First-principles data

Calculations on the (100) facet of ZnRhSr (#129) (6.7 Å thick film) with HSE03 yield a density of states within about 0.2 eV of the Fermi level of 0.306 states/eV per atom.